Crystal & Symmetry & System & Theory & Electron work function [eV] \\
\hline
B2 ScPd & - & (1 1 0) face & r2SCAN & 3.61 \\
CaRu2Ge2 & I4/mmm & (0 0 1) face & r2SCAN & 2.51 \\
A15 Mo3Sn & - & (1 1 0) face & r2SCAN & 4.52 \\
La3CBi & Pm-3m & (2 1 0) face & r²SCAN+rVV10 & 2.66 \\